Simulation summary

Formula; Case; Method; Remark; Initial-state Y 3d binding-energy shift from the perfect crystal (one atom 3.4 Å from the defect's centre, the 4th highest in value of 4 sorts there) [eV]; Initial-state Y 3d binding-energy shift from the perfect crystal (one atom 3.4 Å from the defect's centre, the 3rd highest in value of 4 sorts there) [eV]; Initial-state Y 3d binding-energy shift from the perfect crystal (one atom 3.4 Å from the defect's centre, the 2nd highest in value of 4 sorts there) [eV]; Initial-state Y 3d binding-energy shift from the perfect crystal (one atom 3.4 Å from the defect's centre, the highest in value of 4 sorts there) [eV]; Initial-state Y 3d binding-energy shift from the perfect crystal (one atom 3.6 Å from the defect's centre) [eV]; Initial-state Y 3d binding-energy shift from the perfect crystal (one atom 3.7 Å from the defect's centre) [eV]
cubic Y2O3; pair made of Si at the Y position and a native O interstitial (Si_Y–O_i), charge +1, on the Y site with 6 O at 2.25 to 2.33 Å; DFT (r2SCAN); such values missed their lab check, which had only other elements; 0.23; 0.29; 0.38; 0.51; 0.47; 0.08